We ran r²SCAN on alpha-gallium(III) phosphate and found that its modulus of rigidity is 29 GPa and its Young's modulus of elasticity is 71 GPa.
We ran r²SCAN on potassium pentafluorotellurate(IV) (space group Pbcm) and found that its modulus of rigidity is 9 GPa and its Young's modulus of elasticity is 23 GPa.
We ran r²SCAN on the calcium lanthanum aluminum oxide CaLaAlO4 (space group I4mm) and found that its modulus of rigidity is 90 GPa and its Young's modulus of elasticity is 230 GPa.
We ran r2SCAN+rVV10 on FeNbTe3 (space group P21/m) and found that its modulus of rigidity is 21 GPa and its Young's modulus of elasticity is 50 GPa.